DFT results

| compound | case | method | remark | result |
|---|---|---|---|---|
| amorphous WO3 with 4.1 OH per nm² (a model of tungsten's native oxide) | HfCl4 adsorbed on a full inhibitor layer of 3-hexyne (bound by hexyne + H* → C6H11*; 2.7 per nm²), less one molecule per cell,, 1.46 nm² cell, gas at 10 Pa | transition-state theory on r2SCAN+rVV10 | not checked against measurements; one patch of a glass that a learned potential made; the adsorbed precursor has a lower state, perhaps behind a barrier; with estimated vibrations | log10 of the equilibrium site occupancy (fraction of sites) by the intact molecule at 250 °C, neglecting reactions -3.3 |
| Si(100)-(2×1), with one NH2 and one H on each dimer, and every NH2 on the same side of the row | reaction Mo(CO)6 → Mo(CO)5* + CO, 1.18 nm² cell | HSE06-D3(BJ)//r2SCAN+rVV10 | r2SCAN+rVV10 missed its lab check on barriers | reaction barrier from the adsorbed state 1.40 eV; apparent barrier (transition state vs. separated reactants) 0.81 eV |
| amorphous Al2O3 with 7.2 OH per nm² | reaction O-[C3H9Si]* + InCp → O-In* + [C3H9Si]C5H5 (InCp = (cyclopentadienyl)indium) at a full inhibitor layer of (dimethylamino)trimethylsilane (bound by SiMe3(NMe2) + H* → SiC3H9* + C2H7N; 2.7 per nm²), 1.11 nm² cell | rev-vdW-DF2//r2SCAN+rVV10 | not checked against measurements; one patch of a glass that a learned potential made; the slab has a lower form | reaction energy from the separated reactants to the adsorbed products 1.11 eV; energy of the separated products relative to the separated reactants 1.67 eV |
| disordered RuO2 layer on Ru(0001), with 3.8 OH per nm² (a model of ruthenium's native oxide) | trimethylaluminium adsorbed, 1.57 nm² cell | transition-state theory on optB88-vdW//r2SCAN+rVV10 | not checked against measurements; a lower, reacted state exists; includes a change of the surface's moments; includes a rearrangement of the surface; its electronic state is in doubt; one patch of a glass that a learned potential made | molecular desorption activation energy from the local Arrhenius slope at 250 °C 1.74 eV; 150 °C rate constant for desorption as the intact molecule, as log10(k/s⁻¹) -0.9; 250 °C rate constant for desorption as the intact molecule, as log10(k/s⁻¹) 3.1; 350 °C rate constant for desorption as the intact molecule, as log10(k/s⁻¹) 5.8; 450 °C rate constant for desorption as the intact molecule, as log10(k/s⁻¹) 7.7 |
| bare C54 TiSi2(001) surface | reaction MoO2Cl2 → MoO2Cl* + Cl* at a full inhibitor layer of butylphosphonic acid (bound by BuPO3H2 → PC4H10O3* + H*; 3.8 per nm²), less one molecule per cell,, 1.57 nm² cell, gas at 10 Pa | transition-state theory on rev-vdW-DF2//r2SCAN+rVV10 | not checked against measurements; from a constrained structure, not a true saddle; no saddle was found; the slab has a lower form; with estimated vibrations | log10 of the reactive uptake coefficient at 400 °C 0.0 |
| clean (100)-oriented TiN surface | reaction MoO2(acac)2 → C10H13MoO6* + H* (by C-H scission, on the surface's metal atoms; MoO2(acac)2 = bis(acetylacetonato)dioxomolybdenum) at a full inhibitor layer of butanethiol (bound by BuSH → C4H9S* + ½ H2; 5.6 per nm²), 1.78 nm² cell, gas at 10 Pa | transition-state theory on rev-vdW-DF2//r2SCAN+rVV10 | not checked against measurements; from a constrained structure, not a true saddle; its electronic state is in doubt; the final products' energy is unknown; the reference layer relaxed to a lower form; with estimated vibrations | log10 of the site-normalized net reaction rate in s⁻¹ at 150 °C, with competing channels neglected -49.6; log10 of the site-normalized net reaction rate in s⁻¹ at 250 °C, with competing channels neglected -41.2; log10 of the site-normalized net reaction rate in s⁻¹ at 350 °C, with competing channels neglected -35.5 |
| amorphous HfO2 with 6.7 OH per nm², carrying the product of O-H* + CoCp2 → O-Co(C5H5)* + CpH | reaction Co(C5H5)* + H2 → CoH(C5H5)* + H* (with that H on an atom that held the fragment), 1.19 nm² cell | HSE06-D3(BJ)//r2SCAN+rVV10 | not checked against measurements; one patch of a glass that a learned potential made; the precursor's own reaction is doubtful; the reference surface relaxed to a lower form | reaction barrier from the adsorbed state 0.81 eV; apparent barrier (transition state vs. separated reactants) 0.72 eV; reaction energy before product desorption, relative to the separated reactants, with the surface annealed 0.26 eV |
| bare Cu(111) slab | reaction Ru(EtCp)2 → Ru(EtCp)* + EtCp* (Ru(EtCp)2 = bis(ethylcyclopentadienyl)ruthenium) at a full inhibitor layer of octylphosphonic acid (bound by OctPO3H2 → PC8H18O3* + ½ H2; 5.4 per nm²), 1.48 nm² cell, gas at 10 Pa | transition-state theory on rev-vdW-DF2//r2SCAN+rVV10 | not checked against measurements; a surface atom is drawn up, over an unknown barrier; from a constrained structure, not a true saddle; the final products' energy is unknown; the inhibitors move aside, over an unknown barrier; with estimated vibrations | log10 of the site-normalized net reaction rate in s⁻¹ at 150 °C, with competing channels neglected -104.8; log10 of the site-normalized net reaction rate in s⁻¹ at 250 °C, with competing channels neglected -84.9; log10 of the site-normalized net reaction rate in s⁻¹ at 350 °C, with competing channels neglected -71.3 |